Simulation summary

formula & space group & case & functional & remark & result \\
\hline
vapor-phase conversion of AlCl3 to Al(CH3CH(CH3)O)Cl2 by protonolysis with CH3CH(CH3)OH (byproduct HCl) & - & - & PW6B95-D3(BJ)//ωB97X-D3(BJ) & - & reaction enthalpy at 298 K 12.2 kJ/mol \\
gaseous Rh(NH2)2⁻ & - & triplet, anion of: diamidorhodium & r2SCAN-D4//ωB97X-D3(BJ) & the singlet is spin-contaminated, so the true gap may differ much; a ground state's spin is unsure & electronic energy of the singlet relative to the triplet -0.02 eV \\
gaseous SnF2Cl2⁺ & - & doublet, cation of: dichlorodifluorotin & ωB97X-D3(BJ) & - & Hirshfeld charge on the Sn atom 0.98 e; Hirshfeld charge on each F atom -0.18 e; Hirshfeld charge on each Cl atom 0.19 e; Hirshfeld spin population on the Sn atom 0.01; Hirshfeld spin population on each F atom 0.00; Hirshfeld spin population on each Cl atom 0.50 \\
bare a-InGaZnO$_4$ surface & - & C atom (bonded to 3 F and C; C-F 1.33 to 1.39 Å, C-C 1.51 Å) of intact adsorbed hexafluoroacetylacetone (enol), surface coverage 0.86 nm⁻² & r2SCAN on r2SCAN+rVV10 geometries & one small patch, and a learned potential made the glass; at best metastable, as a reacted form is lower; a bond of the surface opens & Bader charge of C (ground state) 1.82 e; Bader charge of C (with the core hole, counting its charge) 0.84 e; adsorbate's gain of Bader electrons with the core hole (which overstates the charge transfer) 0.17 \\
post-reaction complex of the ligand exchange Rh(CH$_2$CHCH$_2$)(CO)$_2$ + SiH$_2$Cl$_2$ → RhCl(CO)$_2$ + SiH$_2$ClCH$_2$CHCH$_2$ in the gas phase & - & calculated as a singlet & PW6B95-D3(BJ)//ωB97X-D3(BJ) & not checked against measurements & enthalpy at 298 K relative to the separated reactants -3.1 kJ/mol \\
ZrSi2-type HfGe$_2$ & - & r²SCAN geometry, c < a < b setting & LAK & - & mean Fermi velocity 6.99 ×10⁵ m/s \\
gaseous NiF(dmamp)⁻ & - & doublet, anion of: (1-dimethylamino-2-methyl-2-propoxo)fluoronickel & ωB97X-D3(BJ) & - & Hirshfeld charge on the Ni atom -0.02 e; Hirshfeld charge on the F atom -0.48 e; Hirshfeld charge on the 1-dimethylamino-2-methyl-2-propoxo ligand -0.50 e; Hirshfeld spin population on the Ni atom 0.95; Hirshfeld spin population on the F atom 0.01; Hirshfeld spin population on the 1-dimethylamino-2-methyl-2-propoxo ligand 0.04 \\
O vacancy near the amorphous Al$_2$O$_3$/amorphous InGaZn$_4$O$_7$ interface & - & d = 1.9 Å from interface 1 into a-Al$_2$O$_3$, local coordination 4 × Al & TASK & one site in one model; one charge is only metastable; not converged with the cell's size; a lower structure may be missing; the same calculation in HSE06 missed its lab check & transition level above valence band of amorphous InGaZn4O7 (+2/0) 3.38 eV \\
CaPdSi & P2$_1$/c & r2SCAN-relaxed structure, b < a < c & HSE06 + Boltzmann transport with a constant mean free path & the same calculation in r2SCAN missed its lab check; a component's sign depends on the scattering that is assumed & ordinary weak-field Hall coefficient at 295 K (negative if electron-like) (averaged over directions) 1.03 ×10⁻¹⁰ m³/C \\
amorphous SiO2 with 4.1 OH per nm² & - & reaction APTES → C9H22NO3Si* + H* (by N-H scission, opening one of the surface's Si-O bonds; APTES = (3-aminopropyl)triethoxysilane), 1.45 nm² cell & r2SCAN+rVV10 & one patch of a glass that a learned potential made; the slab has a lower form & H-O distance at the transition state (a bond that the reaction forms) 1.32 Å; N-Si distance at the transition state (a bond that the reaction forms) 1.78 Å; N-H distance at the transition state (a bond that the reaction breaks) 1.22 Å; O-Si distance at the transition state (a bond that the reaction breaks) 2.53 Å; lower bound on the transition state's imaginary frequency 818 cm-1 \\
porous organosilicate glass (SiCOH) with a CH3:Si ratio of 2:3 (Si$_{27}$C$_{18}$O$_{45}$H$_{54}$ model) & - & reaction Si-CH3 + NH3 → Si-NH2 + CH4 of one molecule with one Si-CH3 bond, transition structure for one typical scissile bond (originally 1.84 Å), attack at Si bearing 3 O and 1 C, leaving-group C attached to 3 H and 1 Si at 109°, 111° and 112° to the intact bond & r2SCAN+rVV10 & the glass is a bond-switching model & imaginary wavenumber with the rest of the glass held still 1135 cm-1; distance from the attacked Si to the leaving C 2.41 Å; distance from the attacked Si to the molecule's N 1.85 Å; distance from the molecule's N to the transferred H 1.16 Å; distance from the leaving C to the transferred H 1.56 Å \\
monoclinic (P21/c) ZrO2 with Sr on 9.38% of the cation sites and compensating vacancies on 4.69% of the O sites & - & stress-free, one quasi-random Zr29Sr3O61 cell & r2SCAN+rVV10 & - & mean Bader charge of Sr 1.59 e; mean Bader charge of Zr 2.67 e; mean Bader charge of O -1.35 e \\
gas-phase reaction Ru(hfac)2(CO)2 → Ru(hfac)2(CO) + CO & - & hfac: hexafluoroacetylacetonato & r2SCAN-D4//PBE0-D3(BJ) & this method missed its lab check & bond dissociation enthalpy at 298 K 201.8 kJ/mol \\
gaseous WOF & - & name: fluorooxotungsten & ωB97X-D3(BJ) & - & Hirshfeld charge on the W atom 0.61 e; Hirshfeld charge on the O atom -0.35 e; Hirshfeld charge on the F atom -0.26 e; Hirshfeld spin population on the W atom 2.98; Hirshfeld spin population on the O atom -0.02; Hirshfeld spin population on the F atom 0.04 \\
TiSi$_2$ & Fddd & Mn atom occupying a Si lattice site (MnSi) & optB86b-vdW on r2SCAN geometries & not checked against measurements & solution energy (against bulk Mn and bulk Si) 1.54 eV \\
TaN & P$\bar{6}$m2 & randomly located nitrogen vacancy defects (V_N), 2.9 defects per 100 lattice sites, i.e. 6% of the N sublattice & r2SCAN on PBEsol geometries & - & density of states at the Fermi level 0.17 states/(eV atom) \\
NiSi & Pmmn & (010) top surface, current along [100], single crystal, fully diffuse surfaces, setting with a < b & r2SCAN + a Boltzmann size-effect model & not checked against measurements; its bulk resistivity comes from a calculation that missed its lab check & square-wire resistivity at 295 K (5 nm wide) 35.5 μΩ cm; square-wire resistivity at 295 K (10 nm wide) 23.8 μΩ cm; square-wire resistivity at 295 K (20 nm wide) 17.4 μΩ cm \\
an O vacancy near the interface of amorphous HfO2 on amorphous In3GaZn2O8 & - & 2.0 Å into the amorphous HfO2 from interface 1, total charge +1, reaction: H in the O vacancy → the vacancy + H on a nearby anion & DFT-HSE06 & one path at one site in one model; not checked against measurements & forward barrier 1.92 eV \\
Si & - & C in an interstitial position neighboring H in an interstitial position (C$_\text{i}$–H$_\text{i}$), charge 0, spin 1/2, about C1 symmetry, nucleus: Si with 1 C at 1.89 Å and 3 Si at 2.32 to 2.43 Å, 3.15 Å from the atom with the most spin & r2SCAN on HSE06 geometries & the isotropic part lacks core polarization & isotropic ²⁹Si hyperfine coupling a -55.5 MHz; axial ²⁹Si hyperfine coupling b (A∥ = a + 2b) -1.51 MHz \\
CH$_3$ transfer from adsorbed Si(CH$_3$)(OC(CH$_3$)(CHC(CH$_3$)(O))) to the Ni(111) surface leaving adsorbed SiOC(CH$_3$)(CHC(CH$_3$)(O)) & - & - & harmonic transition-state theory on rev-vdW-DF2 & this method missed its lab check on barriers & log10 of the forward rate constant in s⁻¹ (200 °C) -2.3; log10 of the forward rate constant in s⁻¹ (300 °C) 0.4; log10 of the forward rate constant in s⁻¹ (400 °C) 2.3; log10 of the backward rate constant in s⁻¹ (300 °C, per site at unit coverages) 5.7 \\
beta-Ga$_2$O$_3$ & C2/m & S atom occupying an O lattice site (SO), charge 0, on the O site with 3 Ga at 1.84 to 1.94 Å, atom: Ga with 3 O at 1.82 to 1.85 Å and 1 S at 2.18 Å, 2.2 Å from the defect & HSE06 ΔSCF on r2SCAN geometries & such values missed their lab check, which had only other elements & core-level Ga 2p binding-energy shift (relative to the same site in the perfect crystal) 0.04 eV; core-level Ga 2p binding-energy shift (relative to the mean over Ga's sites in the perfect crystal) 0.08 eV \\
Ru(0001) surface with a monolayer of hydrogen adsorbed at fcc hollow sites & - & C atom (in C7H20NSi, which has no bond to the surface; bonded to 2 H, C and N; one of 2 alike) of reacted SiMe3(NEt2) (turned into C7H20NSi (with H from the slab, with no bond to the surface)), surface coverage 0.99 nm⁻² & r2SCAN on r2SCAN+rVV10 geometries & other products may be lower; the hole is probably overscreened in this small cell & Bader charge of C (with the core hole, counting its charge) -0.80 e; adsorbate's gain of Bader electrons with the core hole (which overstates the charge transfer) 0.36 \\
the gas-phase dissociative electron attachment e⁻ + CF3CHF → CF3CF + H⁻ & - & parent molecule: 1,2,2,2-tetrafluoroethyl radical & r2SCAN-D4//ωB97X-D3(BJ) & not checked against measurements & thermochemical threshold energy at 0 K 3.72 eV \\
P21/c-phase ZrO$_2$ with 3.12% of cation sites Y, 3.12% of cation sites Sc and 1.56% of O sites vacant to compensate charge & - & stress-free, Zr$_{30}$YScO$_{63}$ SQS supercell, one configuration & DFT-PBEsol & not checked against measurements & energy relative to the polar Pca21 phase -48.2 meV per formula unit \\
monoclinic HfO$_2$ & - & Y atom occupying a Hf lattice site (YHf), charge -1, atom: Hf with 7 O at 2.03 to 2.25 Å, 3.3 Å from the defect & HSE06 ΔSCF on r2SCAN geometries & such values missed their lab check, which had only other elements; the frozen core may make Hf's shifts 10 to 20% too large & core-level Hf 4f binding-energy shift (relative to the perfect crystal) -0.32 eV \\
dissociative electron attachment to gas-phase IrClBr yielding IrCl⁻ + Br & - & - & CCSD(T)//ωB97X-D3(BJ) & not checked against measurements; a ground state's spin is unsure & thermochemical threshold energy at 0 K 1.46 eV \\
Nb(NtBu)(NEt2)3 adsorbed on bare Cu(111) & - & coverage 0.67 per nm², intact & r2SCAN+rVV10 & - & net Bader charge on the adsorbate 0.01 e; work function change on adsorption -1.06 eV \\
O vacancy near the interface of Hf$_{0.5}$Zr$_{0.5}$O$_2$/SiO$_2$ on Si(001) & - & 3.7 Å into the amorphous Hf0.5Zr0.5O2 from interface 3, the second interface of SiO2 with Hf0.5Zr0.5O2, at a site bonded to 2 Hf + 1 Zr & DFT-r2SCAN & one site in one model; not converged with the cell's size; a lower structure may be missing; the same calculation in HSE06 missed its lab check & effective correlation energy U (charge +1) 0.02 eV \\
gas-phase dissociation BMe2(iPr)⁺ → BMe(iPr) + CH3⁺ & - & - & ωB97M-V//ωB97X-D3(BJ) & not checked against measurements & dissociation energy at 0 K 5.32 eV \\
rock salt-type Al$_{0.83}$Sc$_{0.17}$N:Ga (16.7% of cations) & - & stress-free, Al$_{32}$Sc$_8$Ga$_8$N$_{48}$ SQS supercell, one configuration & r2SCAN+rVV10 & this method missed its lab check & energy relative to the wurtzite phase 301.7 meV per formula unit \\
gas-phase reaction Ir(iPr-amd)(C2H4)2 → Ir(C2H4)2 + iPr-amd & - & iPr-amd: N,N'-diisopropylacetamidinato & CCSD(T)//PBE0-D3(BJ) & not checked against measurements & bond dissociation enthalpy at 298 K 354.0 kJ/mol \\
CO⁺ + Pt(CO)$_2$(NH$_3$) + 2e⁻ fragmentation channel of gas-phase Pt(CO)$_3$(NH$_3$) under electron impact & - & - & PBE0-D3(BJ)//ωB97X-D3(BJ) & not checked against measurements & thermochemical threshold energy at 0 K 14.82 eV \\